Calculated properties

## Sr3Pd4As4 [Pmmm]
r2SCAN meta-GGA results
E_form: -0.99 eV atom⁻¹

## Rh4InBi12 [Im-3]
r²SCAN+rVV10 results
intraband plasma frequency: 2.61 eV
root-mean-square Fermi velocity: 4.60 ×10⁵ m/s
ρ·λ: 34.8 ×10⁻¹⁶ Ω m²